B3N2As [I-4m2] by LAK => calculated width of the largest electronic gap close to EF 1.532 eV, calculated HOMO-LUMO energy gap ΔEHL 1.532 eV
LuYLi2S4 [I-4m2] by r²SCAN => formation energy -2.13 eV per atom
InIr2Zr [I4/mmm], aluminum dopant on an indium site (AlIn), 1 in 8 by PET-OMAD-S (machine-learned potential) => substitution energy -1.15 eV
orthorhombic perovskite InYO3, (100) face, 8.7 Å film by MS0 => IP 5.91 eV
NiCsF3 [R3m], neutral vacancy on the cesium sublattice (VCs) (site 1 of 2), 30-atom cell by r²SCAN => maximum host-atom displacement Δr_max 0.153 Å
Cr7Mo6 [R-3m] by DFT-LDA (remark: doubtful: it includes the strain energy of another functional's geometry) => formation energy 0.10 eV per atom
Tl6SI4 [P4/mnc], neutral vacancy on the thallium sublattice (VTl) (site 1 of 2), 44-atom cell, from the pure elements by BEEF-vdW (remark: doubtful: it includes the strain energy of another functional's geometry) => defect formation energy 1.77 eV
CdAg2SiSe4 [I-42m], antimony dopant on a cadmium site (SbCd), 1 in 4 by GGA-PBEsol => calculated HOMO-LUMO energy gap ΔEHL 0.000 eV
Mo2Zr2C3 [R3m] by r2SCAN+SOC => DOS within ~0.2 eV of EF 0.574 states/eV per atom
NiIrGe2 [Pmc2_1], (010) face, 11.9 Å film by HSE => work function Φ 4.81 eV
AuRu2Y3 [P4/mmm] by rev-vdW-DF2 => DOS within ~0.2 eV of EF 0.534 states/eV per atom
Sn2Pt2SSe7 [Cm], sheet, 2 layers by HSE03 => average electron effective mass 0.60 m₀
Ba4SbBr5 [C2/m], (110) face, 9.5 Å film by HSE12 => IP 4.34 eV
CoTi [Pnma], (010) face, 6.1 Å film by HSE => work function Φ 4.33 eV
V5O12 [P1], neutral vacancy on the vanadium sublattice (v_V) (site 4 of 5), 34-atom cell by HSE (remark: doubtful: the cell, or its vacuum, may be too small for this result) => calculated width of the largest electronic gap close to EF 2.689 eV, calculated HOMO-LUMO energy gap ΔEHL 2.689 eV, total magnetic moment per cell 3 μ_B, maximum atom-resolved spin moment 1.887 μ_B
HfSi2 [C2/c], aluminum dopant on a hafnium site (AlHf), 1 in 10 by PET-OMAD-S (machine-learned potential) => substitution energy 3.22 eV